Calculated properties

* LiScS2 (P3m1, no. 156), biaxial ε_∥ = -1%, (0001) plane: SevenNet-0+D3(BJ) (machine-learned potential) strain energy E_s 0.936 meV per atom, average in-plane normal stress (+ tensile, − compressive) -0.745 GPa
* Nb5N6 (P63/mcm, no. 193), (11-20) biaxial strain, ε_∥ = +3%, ε_⊥ = 0: DFT (LDA) strain energy E_s 40.40 meV per atom, average in-plane normal stress (+ tensile, − compressive) 19.13 GPa
* ordered Mg0.25Zn0.75O (P3m1, no. 156), biaxial ε_∥ = +2.4%, (0001) plane: PET-OMAD-S+D3(BJ) (machine-learned potential) strain energy E_s 7.869 meV per atom, average in-plane normal stress (+ tensile, − compressive) 4.328 GPa
* L12 Fe3Ni, -1% axial strain in the [001] direction: EAM (force field) strain energy E_s 0.221 meV per atom, tension-positive uniaxial stress -0.611 GPa
* Ba2SrTi3O9 (Pmm2, no. 25), +2% axial strain in the [010] direction: MACE-MPA-0 (machine-learned potential) strain energy E_s 3.043 meV per atom, tension-positive uniaxial stress 3.714 GPa
* Rb6AuCuO2 (P-6m2, no. 187), biaxial ε_∥ = +1.2%, (0001) plane: DFT (PBEsol) strain energy E_s 0.441 meV per atom, average in-plane normal stress (+ tensile, − compressive) 0.231 GPa
* TiSi2-type RuAl2, +2% axial strain in the [100] direction: PET-MAD-S 1.6 (machine-learned potential) strain energy E_s 5.016 meV per atom, tension-positive uniaxial stress 5.772 GPa
* CSi5N8 (I-4), -1.5% uniaxial strain along [001], other dimensions held: PET-OMat-S (machine-learned potential) strain energy E_s 2.754 meV per atom, tension-positive uniaxial stress -6.527 GPa
* BaPbHf2O6 (P4/mmm, no. 123), (001) biaxial strain, ε_∥ = -2.4%, ε_⊥ = 0: PET-OMAD-S (machine-learned potential) strain energy E_s 23.08 meV per atom, average in-plane normal stress (+ tensile, − compressive) -11.68 GPa
* CdZn4S5 (R3m), +1.5% shear strain between [0001] and [1-100]: Stillinger-Weber (force field) strain energy E_s 0.368 meV per atom, shearing stress (τ) 0.382 GPa
* HfTi3O8 (Cm), +2.4% biaxial strain in the (001) plane: MACE-MPA-0 (machine-learned potential) (remark: doubtful) strain energy E_s 10.12 meV per atom, average in-plane normal stress (+ tensile, − compressive) 4.957 GPa
* α-WB (I41/amd, no. 141), -3% axial strain along [110] at fixed cross-section: DFT (r2SCAN) strain energy E_s 22.07 meV per atom, tension-positive uniaxial stress -23.33 GPa
* GeBiInTe4, sheet, +0.5% in-plane biaxial strain: SevenNet-l3i5 (machine-learned potential) strain energy E_s 0.294 meV per atom, average in-plane stress (tensile positive) 0.402 N/m
* WSSe (P-6m2), +3% biaxial strain in the (0001) plane: PET-OMat-S+D3(BJ) (machine-learned potential) strain energy E_s 25.32 meV per atom, average in-plane normal stress (+ tensile, − compressive) 6.904 GPa
* LiLaBi2O7 (I-4m2, no. 119), +1.8% shear, axes [100] and [001]: DFT (LDA) strain energy E_s 0.273 meV per atom, shearing stress (τ) 0.354 GPa
* monoclinic Li2SO4, -1.5% axial strain in the [010] direction: r2SCAN+D3(BJ) strain energy E_s 0.432 meV per atom, tension-positive uniaxial stress -0.810 GPa
* ordered InP0.5As0.5 (Pmn21, no. 31), +0.75% shear, axes [010] and [001]: GFN1-xTB (tight binding) strain energy E_s 0.078 meV per atom, shearing stress (τ) 0.119 GPa
* orthorhombic W2C, +1.6% axial strain along [001] at fixed cross-section: PET-OMat-S (machine-learned potential) strain energy E_s 4.790 meV per atom, tension-positive uniaxial stress 7.397 GPa
* MgZn2SeTe2 (Imm2), -0.8% biaxial strain in the (001) plane: DFT (PBEsol) strain energy E_s 0.700 meV per atom, average in-plane normal stress (+ tensile, − compressive) -0.478 GPa
* GaP (R-3m, no. 166), (11-20) biaxial strain, ε_∥ = +2%, ε_⊥ = 0: DFT (PBEsol) strain energy E_s 9.647 meV per atom, average in-plane normal stress (+ tensile, − compressive) 3.660 GPa
* Ge2SiN4 (Cc), -1.5% biaxial strain in the (001) plane: PET-OMAD-S (machine-learned potential) strain energy E_s 6.848 meV per atom, average in-plane normal stress (+ tensile, − compressive) -6.958 GPa
* GaAlO3 (Cm, no. 8), +2% axial strain along [001] at fixed cross-section: PET-MAD-S 1.6 (machine-learned potential) strain energy E_s 4.443 meV per atom, tension-positive uniaxial stress 7.125 GPa
* ZrPtS2Se2 (C2/m, no. 12), (100) biaxial strain, ε_∥ = +1%, ε_⊥ = 0: PBE+D3(BJ) strain energy E_s 1.508 meV per atom, average in-plane normal stress (+ tensile, − compressive) 1.339 GPa
* cubic KTaO3, -1.5% axial strain in the [111] direction: rVV10 strain energy E_s 2.406 meV per atom, tension-positive uniaxial stress -3.826 GPa
* CsCl-type RbI (Pm-3m), +1% biaxial strain in the (001) plane: DFT (PBEsol) strain energy E_s 0.651 meV per atom, average in-plane normal stress (+ tensile, − compressive) 0.329 GPa
* W2MoN3 (P3m1, no. 156), biaxial ε_∥ = +1%, (0001) plane: DFT (PBE) (remark: doubtful) strain energy E_s 2.934 meV per atom
* ordered AuBr0.5I0.5 (Amm2, no. 38), (010) biaxial strain, ε_∥ = +2%, ε_⊥ = 0: PBE+D3 (remark: doubtful: it includes the strain energy of another functional's geometry) strain energy E_s 6.533 meV per atom
* CuZnSe2 (R3m, no. 160), biaxial ε_∥ = +2%, (0001) plane: PET-OMat-S (machine-learned potential) strain energy E_s 5.587 meV per atom, average in-plane normal stress (+ tensile, − compressive) 2.033 GPa
* AgAlSSe (R3m, no. 160), (0001) biaxial strain, ε_∥ = +3%, ε_⊥ = 0: DFT (PBE) strain energy E_s 14.43 meV per atom, average in-plane normal stress (+ tensile, − compressive) 3.133 GPa
* rosiaite-type SrSb2O6, -3% axial strain along [0001] at fixed cross-section: PBE+D3(BJ) strain energy E_s 3.948 meV per atom, tension-positive uniaxial stress -2.804 GPa
* Cu10Hg2Sb4S13 (I-42m, no. 121), biaxial ε_∥ = +2%, (001) plane: SevenNet-l3i5+D3(BJ) (machine-learned potential) strain energy E_s 2.763 meV per atom, average in-plane normal stress (+ tensile, − compressive) 1.145 GPa
* ordered InTe0.5Se0.5 (P-6m2, no. 187), biaxial ε_∥ = +1.5%, (0001) plane: DFT (LDA) strain energy E_s 3.057 meV per atom, average in-plane normal stress (+ tensile, − compressive) 1.032 GPa